Computed values

Within HSE06 hybrid DFT, Te(Se) in K2AgVSe4 (#70) (site fraction 1/16) is found to have an average nearest-neighbor distance at the 2-coordinate dopant site of 2.636 Å and a relative change in volume per atom of 1.314 %.
Ca(i)^{0} in CaIn2SnO6 (#146) (relative to the pure elements, supercell of 30 atoms) was studied in TPSS (remark: doubtful: it includes the strain energy of another functional's geometry), where its E_form equals 0.49 eV.